Computed values

| Compound | Space group | Method | Result |
|---|---|---|---|
| ZrSnSe2Te2 | P3m1, #156 | rVV10 | C33 35.11 GPa; C44 5.77 GPa; isotropic Poisson ratio (VRH) 0.328 |
| Rb2SeCl4Br2 | I4/mmm, #139 | PBEsol | C33 19.88 GPa; C44 9.05 GPa; isotropic Poisson ratio (VRH) 0.267; longitudinal sound velocity vl (polycrystalline) 2.572 km s⁻¹; vt (polycrystal) 1.451 km s⁻¹; Debye temperature from elastic constants 156.1 K |
| Pd-Sn compound Pd5Sn7 | I4mm, #107 | PBEsol | C33 145.5 GPa; C44 26.36 GPa; isotropic Poisson ratio (VRH) 0.355; longitudinal sound velocity vl (polycrystalline) 4.032 km s⁻¹; vt (polycrystal) 1.912 km s⁻¹; Debye temperature from elastic constants 233.6 K |
| Zr-Pd-In compound ZrPdIn5 | P4/mmm, #123 | PBEsol | C33 122.3 GPa; C44 26.54 GPa; isotropic Poisson ratio (VRH) 0.367; longitudinal sound velocity vl (polycrystalline) 3.761 km s⁻¹; vt (polycrystal) 1.724 km s⁻¹; Debye temperature from elastic constants 207.6 K |
| yttrium tantalum antimonide (YTaSb) | P4/nmm, #129 | PBEsol | C33 198.3 GPa; C44 63.59 GPa; unscreened plasma energy averaged over polarisation directions 3.698 eV; bare in-plane plasma frequency ωp,ab 4.031 eV; unscreened plasma frequency along c 2.918 eV; (ρλ)_avg over directions 19.05 10⁻¹⁶ Ω m² |
| Pt-Nb-V compound Pt4NbV3 | I4/mmm, #139 | PBEsol | C33 456.8 GPa; C44 175.5 GPa; isotropic Poisson ratio (VRH) 0.260; longitudinal sound velocity vl (polycrystalline) 5.608 km s⁻¹; vt (polycrystal) 3.192 km s⁻¹; Debye temperature from elastic constants 434.9 K |
| Ca2AuO2Cl | R-3m, #166 | PBEsol | C33 114.4 GPa; C44 17.02 GPa; isotropic Poisson ratio (VRH) 0.345; longitudinal sound velocity vl (polycrystalline) 4.309 km s⁻¹; vt (polycrystal) 2.093 km s⁻¹; Debye temperature from elastic constants 264.6 K |
| potassium silver telluride (KAgTe) | P-6m2, #187 | PBEsol | C33 28.34 GPa; C44 8.45 GPa; isotropic Poisson ratio (VRH) 0.280; longitudinal sound velocity vl (polycrystalline) 3.126 km s⁻¹; vt (polycrystal) 1.730 km s⁻¹; Debye temperature from elastic constants 181.6 K |